## clean TiC(100) surface with an adsorbed Mg_5 cluster, before reaction with the surface
r2SCAN+rVV10 results
remark: this method missed its lab check; a larger cell may hold a lower, longer shape
energy of the heaped or upright form less the flat-lying form: 0.29 eV

## Au_3 cluster on clean Si-Co-Si-trilayer-terminated CoSi<sub>2</sub>(111), before reaction with the surface
RPBE results
remark: the same calculation in r2SCAN+rVV10 missed its lab check
energy of the heaped or upright form less the flat-lying form: 0.18 eV

## 6-atom Nb cluster on the Rh(111) surface, before reaction with the surface
GGA-PBEsol results
remark: the same calculation in r2SCAN+rVV10 missed its lab check
energy of the heaped or upright form less the flat-lying form: 1.03 eV

## Re_3 cluster adsorbed on a freestanding MoS<sub>2</sub> monolayer with a top-side S vacancy concentration of 1/16, before reaction with the surface
r2SCAN+rVV10 results
remark: this method missed its lab check; rests on an intact structure that is metastable against reacting with the surface; the flat form isn't level
energy of the heaped or upright form less the flat-lying form: 0.30 eV

## In_4/TiO<sub>2</sub>(110) (rutile, clean surface), before reaction with the surface
HSE06+D3(BJ)//r2SCAN+rVV10 results
remark: the same calculation in r2SCAN+rVV10 missed its lab check; a larger cell may hold a lower, longer shape; the program warned about an electronic state; depends on the slab's thickness
energy of the heaped or upright form less the flat-lying form: 0.45 eV

## a 6-atom Fe cluster on Cu(111), unreacted with the surface
r2SCAN+rVV10 results
remark: this method missed its lab check
energy of the heaped or upright form less the flat-lying form: -0.11 eV

## adsorbed Sn2 cluster on the basal plane of monolayer 1T-PtSe<sub>2</sub>, before reaction with the surface
r2SCAN+rVV10 results
remark: this method missed its lab check
energy of the heaped or upright form less the flat-lying form: 0.86 eV

## a 6-atom Nb cluster on Pt(111), unreacted with the surface
GGA-PBEsol results
remark: the same calculation in r2SCAN+rVV10 missed its lab check
energy of the heaped or upright form less the flat-lying form: 0.54 eV

## 5-atom Mg cluster on the Al(111) surface, before reaction with the surface
r2SCAN+rVV10 results
remark: this method missed its lab check
energy of the heaped or upright form less the flat-lying form: 0.43 eV

## clean GaN(10-10) surface with an adsorbed Zn_5 cluster, before reaction with the surface
GGA-PBEsol results
remark: the same calculation in r2SCAN+rVV10 missed its lab check
energy of the heaped or upright form less the flat-lying form: 1.04 eV

## Sn_3 on F-terminated TiN(111), F filling every site of the next N layer, before reaction with the surface
GGA-PBEsol results
remark: the same calculation in r2SCAN+rVV10 missed its lab check; an idealized termination
energy of the heaped or upright form less the flat-lying form: 0.01 eV

## Sb_4 on clean Si(100)-p(2×2) with buckled dimers, before reaction with the surface
HSE06+D3(BJ)//r2SCAN+rVV10 results
remark: the same calculation in r2SCAN+rVV10 missed its lab check
energy of the heaped or upright form less the flat-lying form: 0.65 eV